Calculated properties

* Mg2ZnSTe2 (space group P3m1): DFT (PBEsol) theoretical Eg^dir 0.504 eV
* Sc2BN3 (space group P-3m1): DFT (r2SCAN) V/N 9.4 A^3/atom
* BaMn2SnO6 (space group P4/mmm), at 3 GPa: DFT (PBEsol) V/N 11.1 A^3/atom
* WTiSi2 (space group R-3m): PET-OMat-S (machine-learned potential) single-crystal elastic constant C44 95.65 GPa, Hill-averaged Poisson ratio 0.349, longitudinal wave speed cL in a polycrystal 5.155 km s⁻¹, transverse sound velocity vt of the polycrystalline aggregate 2.485 km s⁻¹, Debye temperature (elastic) 329.3 K
* Ni4SiGe3 (space group Pm): DFT (PBEsol) V/N 12.8 A^3/atom
* SrHfS3 (space group P4mm): SevenNet-l3i5+D3(BJ) (machine-learned potential) (remark: without LO-TO splitting) highest optical phonon frequency at Γ 373 cm^-1
* K2TaNbO6 (space group Pm), (001) plane strained biaxially by -4.5%, remaining dimensions unchanged: DFT (PBEsol) avg. NN distance rNN 2.049 Å, minimum first-shell distance around K 2.673 Å, distance from K to its farthest first-shell neighbor 2.873 Å
* ZrTiSi2 (space group P21/m), under biaxial strain of +1.6% in the (001) plane: DFT (r2SCAN) DOS within ~0.2 eV of EF 0.269 states/eV per atom